SnSi3O8 (P1) by vdW-DF-C09 (remark: doubtful: it includes the strain energy of another functional's geometry) -> E_mix (ref. SnO2 and SiO2, both I-4) 9.607 meV atom⁻¹